First-principles data

## a-GaZnO (Ga:Zn = 1:1), O atom (bonded to 2 Ga; to 2 Ga and 1 Zn without the defect; 3.23 Å from the defect) at an O vacancy (charge +2; the missing O was bonded to 2 Ga and 1 Zn; nearest metals Zn at 2.0 Å, Ga at 2.2 Å, Ga at 2.9 Å, Zn at 3.3 Å and Ga at 3.5 Å)
r²SCAN results
remark: not checked against measurements; a learned potential made the glass; without the cell's charged background, about 0.2 eV higher per unit of positive charge; with the core hole its sign may differ
initial-state O 1s core-level shift (CLS) from the mean O binding energy in the defect-free film: -0.02 eV
O 1s BE shift (initial state only, same atom, defective minus pristine): 0.50 eV

## amorphous In-Ga oxide (In:Ga = 2:1), In atom (bonded to 6 O at 2.10 to 2.24 Å), defect-free, quenched sample 3
r²SCAN results
remark: such values missed their lab check, which had only other elements; a learned potential made the glass
C_Q (e²qQ/h) of ¹¹⁵In: 119 MHz
electric-field-gradient (EFG) asymmetry η: 0.30

## Cl-capped Si(111) (one Cl per first-layer Si) functionalized with 7.8 F per nm² by displacement of Cl, recoil ejection of F from the surface, kick along the outward normal to the F atom, which has 1 F-Si bond to the surface and is outermost, 1.15 nm² cell at 0 K, one trajectory after a recoil of 6.741 eV
r2SCAN molecular dynamics results
F rise (t = 6.85 fs): 0.53 Å
F rise (t = 15.34 fs): 1.06 Å
F rise (t = 26.68 fs): 1.59 Å
F rise (t = 39.22 fs): 2.03 Å
F rise (t = 58.15 fs): 2.54 Å

## orthorhombic Sb2Se3 in Pnma, interstitial Mo
r2SCAN+rVV10 with HSE06 band edges results
remark: a lower state may be missing; less sure for a partly filled d or f shell; a charge may not be stable; an unsure finite-size correction
ε(+6/+5) − Ev: 0.24 eV
Ec − ε(+6/+5): 1.17 eV

## Si-Si bond oxidation by H2O2 in water (silicon cluster model SiH2(SiH3)-SiH3), no further explicit waters, etchant at 1 mol/L, one-step oxidation
ωB97M-V/C-PCM//B3LYP-D4 results
remark: this method missed its lab check; the change with temperature is unreliable
log10(k_Eyring/s⁻¹) per bond at 80 °C with 1 mol/L etchant: -13.3

## a-InZnO (In:Zn = 1:3), O atom (bonded to 3 In; 3.42 Å from the defect) at interstitial H (charge +1; as a hydroxyl; nearest metals Zn at 2.3 Å, Zn at 2.4 Å, In at 2.6 Å, In at 2.8 Å and In at 2.9 Å)
r²SCAN results
remark: such values missed their lab check; a learned potential made the glass
nuclear quadrupole coupling constant C_Q of ¹⁷O: 4.80 MHz
electric-field-gradient (EFG) asymmetry η: 0.21

## Ag migration along the Ti-terminated Ir(111)/TiN(111) coincidence interface, matched at 16:13 surface cells, rotated by 13.9°, TiN strained by 0.8% and 0.8%
RPBE results
remark: the same calculation in r2SCAN missed its lab check; an idealized interface; metastable, as the host can rebuild around the defect
migration energy of the Ag–vacancy pair on Ir sites along [-101]: 2.29 eV
migration energy of the Ag–vacancy pair on Ir sites along [1-21]: 2.29 eV

## TaSi2 in P6222, In migration by the interstitial mechanism
r²SCAN results
Bader atomic charge of indium in the transition-state configuration: -0.29 e
magnetic moment of In at the transition state: 0 μ_B
transition-state relaxation volume: 29.2 Å³
shortest In–Si separation in the transition-state geometry: 2.37 Å
shortest In–Ta separation in the transition-state geometry: 2.62 Å

## gaseous SeH(NEt2), name: (diethylamido)hydridoselenium
binary-encounter-Bethe (BEB) theory on G0W0 levels//ωB97X-D3(BJ) results
remark: not checked against measurements
electron ionization (EI) cross-section peak energy: 69 eV

## α-cristobalite SiO2(101) with 2.4 OSiMe3 and 2.4 OH per nm², reaction O-H* + AlMe3 → O-AlMe2* + CH4 (first ligand exchange), 1.63 nm² cell
transition-state theory on RPBE//r2SCAN+rVV10 results
remark: r2SCAN+rVV10 missed its lab check on barriers
lg(r/s⁻¹) per vacant site for reaction from the gas phase at 100 °C and 1 Torr: -20.3
lg(r/s⁻¹) per vacant site for reaction from the gas phase at 200 °C and 1 Torr: -16.3
lg(r/s⁻¹) per vacant site for reaction from the gas phase at 300 °C and 1 Torr: -13.7
lg(r/s⁻¹) per vacant site for reaction from the gas phase at 400 °C and 1 Torr: -11.8

## substitutional Ni on the Al sublattice at the Σ5 (310)/[001] STGB in θ-CuAl2, substituting for Al 1.8 Å from the boundary plane, one solute atom per 0.91 nm²
r²SCAN results
remark: not checked against measurements
ΔE_seg from a substitutional site in bulk CuAl2 (negative = attractive): -0.48 eV

## hydroxylated α-Al2O3(0001), with 15.3 bridging OH per nm², C atom (in a molecule with no bond to the surface; bonded to 3 H and C; one of 4 alike) of intact adsorbed SiH2(NEt2)2, coverage 0.73 per nm²
r2SCAN ΔSCF on r2SCAN+rVV10 geometries results
remark: its lab check passed, but had no case like this
BE(C 1s) relative to E_vac of the surface prior to adsorption (single-line experimental calibration): 289.24 eV

## zinc blende gallium monophosphide, interstitial Ar (Ar_{i}), with the pure elements as reservoirs
rev-vdW-DF2 with HSE06 band edges results
remark: a lower state may be missing; not checked against measurements
formation energy with the Fermi level at midgap: 5.45 eV
most stable charge state with the Fermi level at midgap: 0.00 e

## Ia-3 In2O3 with 4.8×10²⁰ Sc atoms/cm³ occupying 1.56% of the In positions, periodic array of neutral dopants, site beside 6 O, at the undoped r2SCAN lattice, site symmetry 2, no spin-orbit coupling
r²SCAN results
remark: the same calculation in HSE06 missed its lab check; another form is close in energy, and other methods may prefer it
calculated ΔEg on doping (host-like band edges): 0.048 eV

## Sc-Pt-Ga compound ScPtGa in Pnma
r2SCAN + Boltzmann transport results
remark: this method missed its lab check
a-axis phonon-limited resistivity at 373 K: 28.7 uOhm cm
b-axis phonon-limited resistivity at 373 K: 34.0 uOhm cm
electron-phonon resistivity at 373 K along [001]: 52.6 uOhm cm
average electrical resistivity over crystal directions at 373 K, phonon scattering only: 36.0 uOhm cm

## HfSSe (Se/Hf/S, bottom to top) atop monolayer ZrS2, AbC AcB stacking, sites lettered from the bottom, anions in capitals, strained to a common lattice
rev-vdW-DF2 results
remark: not checked against measurements
VBM relative to the vacuum level above: -5.882 eV
E_CBM − E_vac (top side): -5.380 eV

## hydroxylated anatase TiO2(001) slab with 4.7 terminally bound OH per nm² of surface, Hf atom (bonded to 3 N and 5 C) of intact adsorbed HfCp(NMe2)3, coverage 0.78 per nm²
PBEsol ΔSCF on r2SCAN+rVV10 geometries results
remark: its lab check passed, but had no case like this; the real surface's full reconstruction is left out; its calibration, in a metal, may not carry over; at best metastable, as a reacted form is lower; less sure for a transition metal in a compound
BE(Hf 4f7/2) relative to E_vac of the surface prior to adsorption (single-line experimental calibration): 20.82 eV

## TiAlN2 in I41/amd, S trapped at a vacancy of Al, S next to 2 N, one Ti atom moved from its own site to a site of Al
PBEsol on rescaled r2SCAN geometries results
remark: not checked against measurements; the small cell strains the interstitial, raising its energy; the lone vacancy reconstructs, with one Ti atom moved from its own site to a site of Al
vacancy trapping energy of interstitial sulfur neglecting zero-point energy (positive when trapping is favorable): 1.43 eV
zero-point-corrected vacancy binding energy E_bind of interstitial S (ZPE from r2SCAN, positive when binding is favorable): 1.43 eV

## reaction Rh(MeCp)(chd)* → Rh(chd)* + (MeCp)* on Rh(211) precovered with 7.9 O per nm², 1.78 nm² cell, chd: 1,3-cyclohexadiene
harmonic transition-state theory on RPBE//rev-vdW-DF2 results
remark: the layer rearranges into a higher form than its reference, and a lower one may exist; an adsorbate's ring lies on the surface, and has nearly left its metal; may be too fast, as any rise to the separated fragments isn't counted; the reactant is unbound in this method, so this means little
200 °C forward rate constant, log10(k/s⁻¹): 12.8
300 °C forward rate constant, log10(k/s⁻¹): 12.9
400 °C forward rate constant, log10(k/s⁻¹): 13.0

## amorphous In-Ga-Zn oxide (In:Ga:Zn = 1:1:2), O atom (bonded to 1 In and 3 Zn at 1.93 to 2.14 Å), defect-free, quenched sample 7
r²SCAN results
remark: such values missed their lab check; a learned potential made the glass
nuclear quadrupole coupling constant C_Q of ¹⁷O: 3.22 MHz
electric-field-gradient (EFG) asymmetry η: 0.62

## gaseous Ga(NH2)(NHtBu)2, name: amidobis(tert-butylamido)gallium
ωB97M-V//ωB97X-D3(BJ) results
remark: the ion is at best metastable
weight of Ga-centered 4p orbitals in the relaxed anion's excess-electron orbital: 39 %
weight of N-centered 2p orbitals in the relaxed anion's excess-electron orbital: 23 %
weight of Ga-centered 4s orbitals in the relaxed anion's excess-electron orbital: 21 %
residual weight of the relaxed anion's extra-electron orbital after projecting out the occupied free-atom shells: 9 %
r_rms (added-electron orbital, anion at its optimized geometry): 2.3 Å

## Ni in Fm-3m, step along [011] on the (100) surface, unreconstructed, one layer high, from the vicinal (11 -1 1) surface with terraces 13.5 Å wide
LDA on rescaled PBEsol geometries results
remark: the same calculation in r2SCAN+rVV10 missed its lab check
E_step per period along the step: 219 meV
step line energy: 90.3 meV/Å

## otherwise clean GaN(11-20), reaction NH3(g) + H* → NH2* + H2(g) (exchange with a surface group; the molecule's H atom bonds to the surface group's H atom, and the rest of the molecule stays on the surface) at a surface Ga atom, 1.14 nm² cell
rev-vdW-DF2//r2SCAN+rVV10 results
remark: not checked against measurements; a higher saddle may lie on the way; the barrier may be largely the molecule's release from another site; the saddle covers only a later part of the step; the saddle covers only part of the step
barrier for the back reaction of the adsorbed products: 0.03 eV

## Sn–O bond cleavage in Sn(OH)-OSnOH (a cluster model of SnO) by H2O2 in aqueous solution with the reagent's O–O bond left intact, 3 further explicit waters, etchant at 1 mol/L, a path on which the metal first binds the new group
r2SCAN-D4/SMD//B3LYP-D4 results
remark: this method missed its lab check; in ωB97M-V/SMD it lies below a neighboring minimum, so is no barrier from that side; includes the metal's uptake of water; the metal may hold too few waters; forms with a further bridge, which can be much lower, were left out
ΔG_TS2 (Sn-O bond forming + H transfer, T = 25 °C, relative to the free reactants): -89.3 kJ mol⁻¹

## amorphous In-Ga-Zn-O (In:Ga:Zn = 1:3:2), Ga atom (bonded to 4 O; 3.40 Å from the defect) at an O vacancy with one H 3.9 Å away (charge -1; as H on metal; the missing O was bonded to 2 Ga and 1 Zn; the metals nearest to the vacant site are Zn at 1.2 Å, Ga at 1.8 Å, Ga at 2.2 Å, Zn at 3.1 Å and Zn at 3.6 Å)
r²SCAN results
remark: such values missed their lab check; a learned potential made the glass; metals trap two of the electrons, and in HSE06 such forms are almost never as stable as charge +1; includes a lasting rearrangement of the glass
nuclear quadrupole coupling constant C_Q of ⁷¹Ga: 11.8 MHz
electric-field-gradient (EFG) asymmetry η: 0.55

## ordered Ga0.5Al0.5Sb in P-4m2, Ir at the Al position (Ir_{Al}), an ordered alloy
HSE06 results
remark: a charge may not be stable
lowest stable charge state: -2 e

## the gas-phase insertion Ti(CH3)2Cp2 + SiF2 → Ti(SiF2CH3)(CH3)Cp2
r2SCAN-D4//ωB97X-D3(BJ) results
remark: the same calculation in ωB97M-V missed its lab check on activation energies
singlet TS enthalpy relative to isolated reactants (T = 298 K): -9.6 kJ mol⁻¹

## hydroxylated monoclinic HfO2(001), with 7.6 bridging OH per nm², surface Hf atom (bonded to 6 O, and to O of the adsorbate; 1.1 Å below the adsorbate-free surface's top heavy atom) beside intact adsorbed H2O, coverage 0.95 per nm²
PBEsol ΔSCF on r2SCAN+rVV10 geometries results
remark: its lab check passed, but had no case like this; its calibration, in a metal, may not carry over; less sure for a transition metal in a compound
BE(Hf 4f7/2) relative to E_vac of the surface prior to adsorption (single-line experimental calibration): 21.11 eV

## β-Si3N4 in P63/m, Mg on Si's site next to P on Si's site, charge +1, spin 1, about C1 symmetry, nucleus: Si with 4 N at 1.72 to 1.74 Å, 1.74 Å from the atom with the most spin
HSE06 results
∫(ρ↑ − ρ↓) dV over the atom's Voronoi cell: 0.002 electrons
integrated s spin density inside the atomic PAW sphere: -0.003 electrons
p-orbital spin population in the atom's PAW sphere: -0.008 electrons
atomic d spin population ρd (PAW sphere): 0.007 electrons

## β-Ga2O3 in C2/m, C on O's site next to C on O's site, charge +1, at a 3-fold site of O, Ci symmetry, local vibrational mode: the only one, mainly a stretch of C-C
r²SCAN results
remark: its lab check passed, but had no case like this
ν_harm: 1641 cm^-1
wavenumber ν̃ in the harmonic approximation with both defect C atoms labelled with C-13 instead of C-12: 1577 cm^-1

## loss of one H atom from adsorbed NH3 to the Ru(0001) surface, leaving NH2* and H*, at a C2H5 precoverage of 3.9 per nm², 1.02 nm² cell
optB88-vdW//rev-vdW-DF2 results
remark: not checked against measurements
surface reaction energy ΔE, each adsorbate in its own cell: -0.21 eV

## 4H-SiC in P63mc, Be on C's site, 4H polytype, charge -1, C1 but nearly C3v symmetry
RPBE at r2SCAN's lattice results
average Be–Si bond length over 4 bonds to the defect Be: 1.990 Å